Simulation summary

Sc3Fe2Si3 (space group Cmcm) was studied in r²SCAN, where its largest atomic magnetic moment equals 1.81 μB, its Js equals 0.00 T, its absolute value of the spin polarization at EF equals 0.0 % and its energy advantage of parallel spin alignment over the best alternative arrangement equals -85 meV per magnetic atom.

Within r²SCAN, Cu3O12Re2W2 (space group C2/m, monoclinic) is found to have a largest atomic magnetic moment of 0.84 μB, a Js of 0.00 T, an absolute value of the spin polarization at EF of 0.0 % and an energy advantage of parallel spin alignment over the best alternative arrangement of -48 meV per magnetic atom.

F18Mn5Ni4 (space group P42/mnm, tetragonal) was studied in r2SCAN+U, where its largest atomic magnetic moment equals 4.24 μB, its Js equals 0.00 T and its energy advantage of parallel spin alignment over the best alternative arrangement equals -24 meV per magnetic atom.

Within PBE, AlEu2LiO4 (space group P21/m, monoclinic) is found to have a largest atomic magnetic moment of 6.72 μB, a Js of 1.56 T, an absolute value of the spin polarization at EF of 100 % and an energy advantage of parallel spin alignment over the best alternative arrangement of 2 meV per magnetic atom.

manganotapiolite (manganese tantalate) was studied in r2SCAN+rVV10, where its largest atomic magnetic moment equals 4.10 μB, its Js equals 0.00 T and its energy advantage of parallel spin alignment over the best alternative arrangement equals -10 meV per magnetic atom.

CoI5W (space group Ama2, orthorhombic) was studied in r2SCAN+U+rVV10, where its largest atomic magnetic moment equals 2.57 μB, its Js equals 0.00 T and its energy advantage of parallel spin alignment over the best alternative arrangement equals -109 meV per magnetic atom.

Co4H (space group Pm-3m, cubic) was studied in r²SCAN, where its largest atomic magnetic moment equals 2.15 μB, its Js equals 1.79 T and its absolute value of the spin polarization at EF equals 74 %.

Fe2Sn3S6 (space group P31m) was studied in r²SCAN, where its largest atomic magnetic moment equals 3.30 μB, its Js equals 0.00 T and its energy advantage of parallel spin alignment over the best alternative arrangement equals -441 meV per magnetic atom.

Within r²SCAN, Cs3AgCoO4 (space group Immm) is found to have a largest atomic magnetic moment of 2.90 μB, a Js of 0.00 T and an energy advantage of parallel spin alignment over the best alternative arrangement of -29 meV per magnetic atom.

CLaSi2V2 (space group P4/mmm, tetragonal) was studied in r²SCAN, where its largest atomic magnetic moment equals 0.68 μB, its Js equals 0.21 T, its absolute value of the spin polarization at EF equals 0.0 % and its energy advantage of parallel spin alignment over the best alternative arrangement equals 15 meV per magnetic atom.

O4RuTi (space group P-421m, tetragonal) was studied in r2SCAN+U, where its largest atomic magnetic moment equals 0.98 μB, its Js equals 0.00 T and its energy advantage of parallel spin alignment over the best alternative arrangement equals -156 meV per magnetic atom.

MoNaO4Ti (space group P2/m, monoclinic) was studied in r2SCAN+U, where its largest atomic magnetic moment equals 1.72 μB, its Js equals 0.00 T and its energy advantage of parallel spin alignment over the best alternative arrangement equals -141 meV per magnetic atom.

LiO6RuW (space group P-31c, trigonal) was studied in r²SCAN, where its largest atomic magnetic moment equals 1.34 μB, its Js equals 0.00 T and its energy advantage of parallel spin alignment over the best alternative arrangement equals -86 meV per magnetic atom.

FeKTe2 (space group I-42d, tetragonal) was studied in r2SCAN+rVV10, where its largest atomic magnetic moment equals 3.43 μB, its Js equals 0.00 T and its energy advantage of parallel spin alignment over the best alternative arrangement equals -301 meV per magnetic atom.

yttrium orthoferrite (space group R3c, rhombohedral) was studied in r2SCAN+U, where its largest atomic magnetic moment equals 3.91 μB, its Js equals 0.00 T and its energy advantage of parallel spin alignment over the best alternative arrangement equals -204.6 meV per magnetic atom. When YFeO3 (orthoferrite, Pnma) is measured, the saturation magnetisation is 0.0105 T (single crystal).

Ge2NpRu2 (space group I4/mmm, tetragonal) was studied in r²SCAN, where its largest atomic magnetic moment equals 3.72 μB, its Js equals 0.00 T, its absolute value of the spin polarization at EF equals 0.0 % and its energy advantage of parallel spin alignment over the best alternative arrangement equals -109 meV per magnetic atom.

AuCoTe4 (space group P2/m, monoclinic) was studied in r²SCAN (remark: the magnetic order is undecided), where its largest atomic magnetic moment equals 0.19 μB, its Js equals 0.01 T, its absolute value of the spin polarization at EF equals 43 % and its energy advantage of parallel spin alignment over the best alternative arrangement equals 1 meV per magnetic atom.

Within PBE, Cr3CoSb4 (space group P63/mmc) is found to have a largest atomic magnetic moment of 2.71 μB, a Js of 0.03 T, an absolute value of the spin polarization at EF of 21 % and an energy advantage of parallel spin alignment over the best alternative arrangement of -143 meV per magnetic atom.

Within r2SCAN+U, Cl6NiPd2 (space group C2/m, monoclinic) is found to have a largest atomic magnetic moment of 1.68 μB, a Js of 0.00 T and an energy advantage of parallel spin alignment over the best alternative arrangement of -3 meV per magnetic atom.

Within r²SCAN, B2Mn4MoP (space group I4/mcm, tetragonal) is found to have a largest atomic magnetic moment of 2.59 μB, a Js of 1.30 T, an absolute value of the spin polarization at EF of 28 % and an energy advantage of parallel spin alignment over the best alternative arrangement of 29.2 meV per magnetic atom.

Within r²SCAN, Ba2MnTcO6 (space group Fm-3m) is found to have a largest atomic magnetic moment of 2.63 μB, a Js of 0.05 T and an absolute value of the spin polarization at EF of 50 %.

Within PBEsol, O8Pt5Rh (space group P-4m2, tetragonal) (remark: the magnetic order is undecided) is found to have a largest atomic magnetic moment of 0.19 μB, a Js of 0.03 T, an absolute value of the spin polarization at EF of 1 % and an energy advantage of parallel spin alignment over the best alternative arrangement of 0.0 meV per magnetic atom.

Within r²SCAN, Fe3PbTe3 (space group P21/m, monoclinic) is found to have a largest atomic magnetic moment of 3.00 μB, a Js of 0.00 T, an absolute value of the spin polarization at EF of 0.0 % and an energy advantage of parallel spin alignment over the best alternative arrangement of -14.1 meV per magnetic atom.

Within r2SCAN+rVV10, CsCrSe2 (space group R-3m) is found to have a largest atomic magnetic moment of 3.02 μB, a Js of 0.00 T and an energy advantage of parallel spin alignment over the best alternative arrangement of -1 meV per magnetic atom.